Calculations on Ag2NiSn (P4/nmm) with PET-OMat-S (machine-learned potential) (remark: without LO-TO splitting) yield a top zone-centre optical mode of 186 cm^-1. Calculations on LaMgPS (R-3m) with GGA-PBEsol (remark: without LO-TO splitting) yield a top zone-centre optical mode of 324 cm^-1. With PET-OMAD-S (machine-learned potential), we obtain for Y4Au3Zn (P4/mmm) (remark: without LO-TO splitting) a top zone-centre optical mode of 171 cm^-1. Calculations on ordered SnSe0.2Te0.8 (R-3m) with MACE-MPA-0 (machine-learned potential) (remark: without LO-TO splitting) yield a top zone-centre optical mode of 135 cm^-1. Calculations on HfZrSbP (P-6m2) with PET-MAD-S 1.6 (machine-learned potential) (remark: without LO-TO splitting) yield a top zone-centre optical mode of 384 cm^-1. With GGA-PBEsol, we obtain for Ta2Ag3 (I4/mmm) (remark: without LO-TO splitting) a top zone-centre optical mode of 178 cm^-1. With GGA-PBEsol, we obtain for Zn2AlNO2 (Cmc2_1) (remark: without LO-TO splitting) a top zone-centre optical mode of 769 cm^-1. Calculations on CaCdPH (P63mc) with MACE-MPA-0 (machine-learned potential) (remark: without LO-TO splitting) yield a top zone-centre optical mode of 1369 cm^-1. Calculations on Co2FePd (P4/nmm) with GGA-PBEsol (remark: without LO-TO splitting) yield a top zone-centre optical mode of 283 cm^-1. Calculations on Ag2ReCl6 (Fm-3m) with MACE-MPA-0 (machine-learned potential) (remark: without LO-TO splitting) yield a top zone-centre optical mode of 349 cm^-1. Calculations on Na2NiS2 (Ibam) with PET-OMat-S (machine-learned potential) (remark: not the ground state; without LO-TO splitting) yield a top zone-centre optical mode of 303 cm^-1. With GGA-PBEsol, we obtain for Ba6Pd5O15 (R32) (remark: without LO-TO splitting) a top zone-centre optical mode of 607 cm^-1.